DFT (r2SCAN) predicts that In2AsP (Cm) has an energy relative to the Cm ordering of 1.124 meV atom⁻¹. HSEsol predicts that Co2NiIr2Al5 (P-1) (P-1 order) (remark: doubtful: it includes the strain energy of another functional's geometry) has an energy relative to the Cm ordering of 79.40 meV atom⁻¹.